DFT results

When Al at the W(001)/TiN(001) coincidence interface (one solute atom per 0.80 nm², with TiN strained -0.2% and -0.2% to fit a 8:9 surface-cell match at 45° rotation) is calculated with r2SCAN meta-GGA (remark: this method missed its lab check; an idealized interface, with no sites tried inside the TiN), the solute-induced change in the work of separation per solute atom in the Rice-Wang model, solute on the TiN side after fracture (negative = embrittling) is 2.12 eV and the solute effect on work of separation, ΔW_sep per unit area, solute on the TiN cleavage surface is 0.42 J m⁻².
When a Ga atom (bonded to 4 O at 1.84 to 1.87 Å) in a-Ga-Zn-O (cation ratio Ga:Zn = 2:1) (sample 7, generated by quenching, no defect introduced) is calculated with HSE06 on r2SCAN geometries (remark: such values missed their lab check; a learned potential made the glass), the gallium-71 quadrupolar coupling C_Q is -16.1 MHz.
We ran r2SCAN+rVV10 on a free-standing (001) slab of monoclinic (P21/c) Hf0.5Zr0.5O2 with 6 cation layers (Hf and Zr in alternate planes, 2×1 cell, bare, doped with 1 Zn for Hf and 1 O vacancy per 53 Å² cell, dopants in the second cation layer at the face with the lower vacuum level before doping) (remark: this method missed its lab check) and found that its segregation energy from the film center, negative if favorable is -0.498 eV per Zn.
When Ta on Al's site in zinc-blende AlP [F-43m] (charge +2, no free-carrier scattering, 1e20 defects/cm³) is calculated with r2SCAN + T-matrix and Boltzmann transport (remark: this method missed its lab check on dopants that give free carriers; the defect's scattering is probably a little low), the avg. phonon-defect scattering rate (ΔIFC only, f = 1 THz) is 0.15 ns⁻¹, the avg. phonon-defect scattering rate (ΔIFC only, f = 1.5 THz) is 0.83 ns⁻¹, the avg. phonon-defect scattering rate (ΔIFC only, f = 2 THz) is 2.9 ns⁻¹, the avg. phonon-defect scattering rate (ΔIFC only, f = 3 THz) is 20 ns⁻¹, the avg. phonon-defect scattering rate (ΔIFC only, f = 4 THz) is 53 ns⁻¹ and the avg. phonon-defect scattering rate (ΔIFC only, f = 6 THz) is 64 ns⁻¹.
When a carbon–gallium defect pair (CAl–GaAl) in alpha-Al2O3 [R-3c] (charge 0, spin 1/2, about C1 symmetry, nucleus: C with 3 O at 1.38 to 1.39 Å, part of the defect and with the most spin) is calculated with r2SCAN on HSE06 geometries (remark: this charge is never the stable one), the spin density integrated over the atom's Voronoi cell is 0.677 electrons.
When an ordered monolayer of the amine C12H27N (R-NH2 → RNH2*, R = dodecyl) on bare AlN(10-10) surface (Γ = 2.59 molecules nm⁻², 2/cell) is calculated with rev-vdW-DF2 (remark: this kind of calculation missed its lab check; protons moved, so the layer isn't quite the equation's product), the coating thickness t (highest atom of the surface before coating to highest atom of the monolayer, H ignored) is 9.0 angstrom.
When Ga-As cleavage by aqueous acetic acid in a Ga(OH)2(H2O)-AsH2 cluster representing GaAs (with 3 extra explicit water molecules and 1 M etchant, route where the new group first attaches to the metal) is calculated with ωB97M-V/SMD//B3LYP-D4 (remark: this method missed its lab check; includes the metal's uptake of water; the metal may hold too few waters), the electronic energy of the first transition state (Ga–O bond formation with hydrogen transfer) with respect to the isolated reactants is -59.8 kJ/mol, the electronic energy of the first intermediate (bond intact, new non-water ligand on the metal) relative to the separated reactants is -87.4 kJ/mol and the ΔE(TS2, H transfer) relative to separated reactants is 2.9 kJ/mol.
We ran rev-vdW-DF2//r2SCAN+rVV10 on the reaction O-H* + PCl3 → O-PCl2* + HCl (first ligand exchange) on hydroxylated m-HfO2(-111) surface with 2.3 nm⁻² terminal and 2.3 nm⁻² bridging OH (calculated in a cell of 1.31 square nanometers) (remark: not checked against measurements) and found that its reactant adsorption energy (negative if bound) is -0.81 eV and its reaction energy from separated reactants to separated products is -1.18 eV.
When a Ga atom (bonded to 5 O; 3.97 Å from the defect) at an O vacancy (charge +2; the missing O was bonded to 3 Ga; nearest metals Ga at 1.8 Å, Ga at 2.1 Å, Ga at 2.8 Å, In at 3.1 Å and Ga at 3.5 Å) in a-In-Ga-O (cation ratio In:Ga = 1:2) is calculated with HSE06 on r2SCAN geometries (remark: such values missed their lab check; a learned potential made the glass), the gallium-71 quadrupolar coupling C_Q is -25.2 MHz.
When the gas-phase ligand exchange MnCp2 + AlCl3 → MnCpCl + AlCpCl2 is calculated with PW6B95-D3(BJ)//ωB97X-D3(BJ) (remark: not checked against measurements; a ground state's spin is unsure), the enthalpy of reaction at 298 K is -6.9 kJ/mol.
We ran HISS on interstitial C near the nitrided SiO2/4H-SiC(11-20) interface (4H-SiC side of interface 2, 0.9 Å deep, C_1Si_2 in the +2 state, Si_4 in the -2 state) (remark: one site in one model; one charge is only metastable; the defect moves or rebonds away from this site; its depth differs with its charge; the same calculation in HSE06 missed its lab check) and found that its +2/+1 trap level above the valence band edge of 4H-SiC is -0.13 eV.
We ran r2SCAN meta-GGA on an O atom (bonded to 2 Ga and 1 Zn; 2.32 Å from the defect) at interstitial H (charge -1; as a hydroxyl; nearest metals Ga at 2.4 Å, Ga at 2.5 Å, Zn at 2.8 Å, Ga at 2.9 Å and Ga at 3.0 Å) in amorphous Ga-Zn oxide (Ga:Zn = 5:1) (remark: not checked against measurements; a learned potential made the glass; metals trap two of the electrons; includes a lasting rearrangement of the glass; without the cell's charged background, about 0.2 eV higher per unit of positive charge; with the core hole its sign may differ) and found that its O 1s binding energy shift in the initial-state approximation, relative to the O mean in the pristine film is -0.46 eV and its initial-state ΔBE(O 1s) vs. the same atom without the defect is 0.18 eV.